Computed values

compound, symmetry, case, functional, computed smallest direct gap [eV]
ordered Ga0.5Al0.5N, "R3m, #160", (0001)-plane biaxial strain: +2%, HSE06@PBE, 3.555